Calculated properties

formula, symmetry, system, theory, remark, result
bimolecular surface reaction of N(CH3)2 and HCOOH adsorbates to HN(CH3)2 and HCOO adsorbates on the (111) face of molybdenum, -, -, RPBE//rev-vdW-DF2, not checked against measurements, reaction energy (each species adsorbed separately) -0.82 eV
hydroxylated monoclinic ZrO2(-111) facet bearing 4.5 bridging OH groups per square nanometer, -, "reaction HfCp2Me2 → Hf(C5H5)2Me* + Me* (HfCp2Me2 = bis(cyclopentadienyl)dimethylhafnium), at a gas pressure of 10 Pa, in a 1.33 nm² simulation cell", transition-state theory on ωB97M-V//r²SCAN+rVV10, r2SCAN+rVV10 missed its lab check on sticking probabilities; a lower path may exist; includes a rearrangement of the surface; with estimated vibrations, log10 of the rate constant of the reaction from the adsorbed state in s⁻¹ (250 °C) 7.0
amorphous InGaZnO4 (cooled at 270 K/ps), -, "In atom (bonded to 6 O at 2.09 to 2.35 Å), defect-free, quenched sample 6", LAK on r²SCAN geometries, "such values missed their lab check, which had only other elements; a learned potential made the glass", quadrupole coupling C_Q of ¹¹⁵In 211 MHz
"process e⁻ + SnF(OH) → SnF + OH⁻ (dissociative attachment, gas phase)", -, -, PBE0-D3(BJ)//ωB97X-D3(BJ), not checked against measurements, thermochemical threshold energy at 0 K 2.42 eV
interstitial O at the (011) twin boundary in MnP-type NiSi, -, 3.01 solute atoms per nm², PBEsol + Landauer transport, the same calculation in r2SCAN missed its lab check on pure metals' clean boundaries; may not be converged, specific resistance added to the clean boundary's -0.070 fΩ m²; specific resistance 1.71 fΩ m²; mean electron reflection probability 49.4 %; Landauer conductance per area 0.2888 ×10¹⁵ S/m²
AlN(0001) surface terminated by NH2 on three quarters of the top Al and by NH3 on the remaining quarter, -, "tricarbonyl(2,3-dimethylbutadiene)ruthenium adsorbed, lateral cell area: 1.00 nm²", transition-state theory on optB88-vdW//r²SCAN+rVV10, not checked against measurements; the polar slab has an unscreened field, Arrhenius activation energy of molecular desorption (250 °C) 0.69 eV; log10 of the rate constant of molecular desorption in s⁻¹ (150 °C) 9.7; log10 of the rate constant of molecular desorption in s⁻¹ (250 °C) 11.3; log10 of the rate constant of molecular desorption in s⁻¹ (350 °C) 12.3; log10 of the rate constant of molecular desorption in s⁻¹ (450 °C) 13.1
otherwise H-covered Ge(001)-2×1, -, "reaction Ge2H6(g) → GeH3* + GeH3* (dissociative adsorption; GeH3 goes to the Sn atom and GeH3 to the Ge atom) at the two atoms of one dimer (bare Ge and bare Sn), 2.56 nm² cell", rev-vdW-DF2//r²SCAN+rVV10, not checked against measurements; other bonds change too; the product isn't quite the equation's, reaction energy (from the separated reactants to the product) -0.29 eV
amorphous In-Ga-O with In:Ga = 1:2, -, "O atom (bonded to 2 In and 1 Ga; 3.67 Å from the defect) at interstitial H (charge -1; as a hydroxyl; nearest metals Ga at 2.4 Å, In at 2.5 Å, In at 2.8 Å, Ga at 2.9 Å and Ga at 3.0 Å)", r²SCAN, "not checked against measurements; a learned potential made the glass; it may ionize in a larger cell; metals trap two of the electrons, and in HSE06 such forms are almost never as stable as charge +1; without the cell's charged background, about 0.2 eV higher per unit of positive charge; with the core hole its sign may differ", initial-state O 1s binding-energy shift (relative to its element's mean in the defect-free film) -0.70 eV; initial-state O 1s binding-energy shift (relative to the same atom without the defect) -0.20 eV
m-hafnia, -, "carbon diffusing interstitially, path: the lowest for long-range travel within one plane, charge -2", r²SCAN, a rival form or path lies close; not checked against measurements, migration barrier at a hydrostatic volume change of -1.5% 2.114 eV; migration barrier at a hydrostatic volume change of +1.5% 2.125 eV; migration barrier at +2% biaxial strain in the (001) plane 2.219 eV; migration barrier at -1% strain under uniaxial stress along [100] 2.038 eV; migration barrier at +1% strain under uniaxial stress along [100] 2.151 eV
perovskite compound NaTaO3, -, "monodomain P21/m phase under +1% (001) epitaxial strain, pseudocubic axes chosen so that a ≤ b, 0 K, lattice vectors fixed", LDA, the same calculation in r2SCAN+rVV10 missed its lab check; the soft mode is very sensitive to the pseudopotentials, mean static permittivity 193; static permittivity normal to the film 88.0; static permittivity along a 215; static permittivity along b 276; static permittivity along c 88.4
ZrN, Fm-3m, "dissolved Na, rich limits set by the pure elements or spontaneous vacancies, ignoring other compounds", optB86b-vdW on r²SCAN geometries, not checked against measurements, "equilibrium activation energy of diffusion as an interstitial, from its most stable site (Zr-rich) 8.03 eV; equilibrium activation energy of diffusion as an interstitial, from its most stable site (N-rich) 10.85 eV"
bromellite (beryllium oxide), -, copper dopant on a beryllium site, DD-RSH-CAM, -, "distance from the Cu atom to its nearest neighbour, O (charge +2) 1.80 Å; displacement of the Cu atom from the lattice site (charge +2) 0.10 Å; distance from the Cu atom to its nearest neighbour, O (charge +1) 1.80 Å; displacement of the Cu atom from the lattice site (charge +1) 0.14 Å; distance from the Cu atom to its nearest neighbour, O (charge 0) 1.85 Å; displacement of the Cu atom from the lattice site (charge 0) 0.02 Å"
alpha-quartz SiO2, P3221, "B on Si's site, charge +1, spin 1, about C2 symmetry, nucleus: O with 1 B at 1.41 Å and 1 Si at 1.66 Å, 2.2 Å from the atom with the most spin, mean of 2 alike", PBEsol on HSE06 geometries, "a lower, rearranged state exists; HSE06, which gave the structure, may spread the hole too far", isotropic ¹⁷O hyperfine coupling a -15.8 MHz; axial ¹⁷O hyperfine coupling b (A∥ = a + 2b) -21.8 MHz; quadrupole coupling eQVzz/h of ¹⁷O 5.34 MHz; net spin on the atom (in its Voronoi cell) 0.316 electrons
NbRuP, Pnma, "r2SCAN structure, axes b < a < c", HSE06 + Boltzmann transport with a constant mean free path, not checked against measurements, "transverse orbital magnetoresistance Δρ/ρ (averaged over three axes, with field times mean free path at 100 T nm) 1.9 %; transverse orbital magnetoresistance Δρ/ρ (averaged over three axes, with field times mean free path at 1000 T nm) 73 %; longitudinal orbital magnetoresistance Δρ/ρ (averaged over three axes, with field times mean free path at 100 T nm) 0.56 %; longitudinal orbital magnetoresistance Δρ/ρ (averaged over three axes, with field times mean free path at 1000 T nm) 11 %"
Ge-O bond-breaking step for Ge (cluster model GeH2(GeH3)-OH) reacting with HF in water, -, "associative pathway, 3 additional explicit waters, etchant concentration 1 mol/L", r²SCAN-D4/SMD//B3LYP-D4, "this method missed its lab check; no saddle was found, so a constrained structure stands in for it", "Gibbs energy of the second transition state relative to the separated reactants (Ge-O breaks, 25 °C) 19.6 kJ/mol"
clean GaN(0001) with a 2×2 Ga-adatom reconstruction, -, "reaction HCl(g) → Cl* + H* (dissociative adsorption; Cl goes to the Ga adatom and H to the Ga rest atom) at an adatom and the nearest rest atom (bare Ga and bare Ga), 1.05 nm² slab cell", RPBE//r²SCAN+rVV10, not checked against measurements, adsorption energy before reaction (negative if bound) -0.02 eV; reaction energy (from the separated reactants to the product) -1.62 eV
the gas-phase silylation Nb(CH3)3Cl2 + SiH4 → Nb(SiH3)(CH3)2Cl2 + CH4, -, -, CCSD(T)//ωB97X-D3(BJ), not checked against measurements, reaction enthalpy at 298 K -20.3 kJ/mol
aqueous [VO2(H2PO4)(H2O)3] complex, -, "distorted octahedral, singlet, ligand bound by 1 phosphoryl O, protonated at phosphoryl O ×2; ligand, in any protonation state: phosphate", B3LYP-D4/C-PCM with no outer waters, -, bond length from V to the ligand's phosphoryl O 1.936 Å; bond length from V to oxo 1.611 Å; shortest bond length from V to water 2.097 Å; longest bond length from V to water 2.313 Å
phosphorus–yttrium neutral-atom pair in isolation, -, "lowest electronic state found, head-on collision, vs. center-of-mass energy", scalar-relativistic ωB97M-V, not checked against measurements, distance of closest approach (at 1 eV) 1.821 Å; distance of closest approach (at 3 eV) 1.735 Å; distance of closest approach (at 10 eV) 1.552 Å; distance of closest approach (at 30 eV) 1.314 Å; distance of closest approach (at 100 eV) 1.037 Å; distance of closest approach (at 300 eV) 0.770 Å
single CuInP2S6-type layer of CuInP2S6, -, "ε_xx = ε_yy = -4%, relaxed from a polar configuration, dipole along +z", PBEsol, the same calculation in r2SCAN+rVV10 missed its lab check, height of the mobile cation above the layer's middle 1.374 Å
Σ49 (853)[-111] symmetric tilt grain boundary in fcc Ir, -, -, PBEsol, the same calculation in r2SCAN missed its lab check, grain boundary energy 1.794 J/m²
oxygen–lanthanum neutral-atom pair in isolation, -, "lowest electronic state found, relative to the separated-atom limit", scalar-relativistic ωB97M-V, not checked against measurements, interaction energy (0.6 Å apart) 491.1 eV; interaction energy (0.7 Å apart) 298.7 eV; interaction energy (0.8 Å apart) 182.0 eV; interaction energy (0.9 Å apart) 105.6 eV; interaction energy (1 Å apart) 58.14 eV; interaction energy (1.1 Å apart) 29.86 eV
hexagonal Ru (ruthenium), P63/mmc, "isolated [10-10] wire in vacuum, 1.15 nm in diameter,, 36-atom repeat unit", PBEsol on rescaled r²SCAN geometries, this method missed its lab check on elements' work functions, work function 4.56 eV
4H-silicon carbide, -, "defect pair of a fluorine dopant on a carbon site and a silicon vacancy, on the hexagonal site of C and the quasi-cubic site of Si, magnetic moment 0 μB at charge -1 and 1 μB at charge -2, metastable configuration at charge -2", HSE06, such values missed their lab check, "relaxation energy (charge -1, from the geometry of charge -2) 0.69 eV; Huang Rhys factor (charge -1, from the geometry of charge -2) 15; effective phonon energy (charge -1, along the -1/-2 configuration coordinate) 42 meV; relaxation energy (charge -2, from the geometry of charge -1) 0.46 eV; Huang Rhys factor (charge -2, from the geometry of charge -1) 10; effective phonon energy (charge -2, along the -1/-2 configuration coordinate) 38 meV"
gas-phase reaction As(CF3)Cl2 → AsCl2 + CF3, -, -, r²SCAN-D4//PBE0-D3(BJ), -, bond dissociation enthalpy at 298 K 217.5 kJ/mol
amorphous oxide with a metal composition of In:Ga:Zn = 2:1:1, -, "O atom (bonded to 4 In at 2.13 to 2.40 Å), defect-free quenched configuration #7", HSE06 on r²SCAN geometries, such values missed their lab check; a learned potential made the glass, quadrupole coupling C_Q of ¹⁷O 1.16 MHz
gaseous Ir(CNMe), -, name: (methyl isocyanide)iridium, ωB97M-V without VV10//ωB97X-D3(BJ), not checked against measurements, mean static electronic polarizability 12.7 Å³
S substituting for Al at the coincidence interface of NiAl(110) with bcc Ta(110), -, "A = 0.70 nm² per solute, coincidence lattice of 2:3 surface meshes, azimuthal rotation 0°, Ta strained by 0.1% and 0.1%", r²SCAN, "this method missed its lab check; an idealized interface, with no sites tried inside the Ta; the conductor would break within itself first", Rice-Wang change in the work of separation per solute atom (negative if embrittling) (solute on the NiAl fracture surface) -0.43 eV; change in the work of separation per area (solute on the NiAl fracture surface) -0.10 J/m²
reaction of SnCl2 with CH3OH to form Sn(CH3O)Cl and HCl in the gas phase, -, -, ωB97X-D3(BJ), -, Sn-O distance (new bond in the first product) 1.95 Å; Sn-O Mayer bond order (new bond in the first product) 0.97; Hirshfeld charge on the Sn in the first product 0.51 e; H-Cl distance (new bond in the second product) 1.28 Å; H-Cl Mayer bond order (new bond in the second product) 0.99
"freestanding corundum-type Al2O3 (α phase, R-3c) nanosheet with (0001) faces and a thickness of 7 cation layers", -, "(a, b, c) = (4.8, 4.8, 13.0) Å for indexing, bare slab in a (2 × 2) simulation cell", one-shot HSE06 on r²SCAN+rVV10 orbitals and geometries, not checked against measurements; the k-mesh can miss a band edge, ionisation energy (mean of both faces) 7.47 eV; electron affinity (mean of both faces) 1.19 eV; theoretical band gap (counting any surface states) 6.28 eV
"Al-Sb bond breaking by acid hydrolysis (H3O⁺, aqueous) in the Al(OH)2(H2O)-SbH2 cluster model of AlSb", -, "extra explicit H2O: 3, etchant: 1 mol/L, reaction type: hydrolysis", ωB97M-V/C-PCM//B3LYP-D4, "this method missed its lab check; in ωB97M-V/SMD it lies below a neighboring minimum, so is no barrier from that side; includes the metal's uptake of water; the metal may hold too few waters", "Gibbs energy of the second transition state relative to the separated reactants (H transfer, 25 °C) 12.2 kJ/mol"
vacancy on the Sn site of free-standing puckered single-layer SnS, -, -, HSE06, an unsure charge correction; such values missed their lab check, transition level above valence band (+2/0) 0.18 eV; transition level below conduction band (+2/0) 2.05 eV; transition level relative to the vacuum level (+2/0) -5.03 eV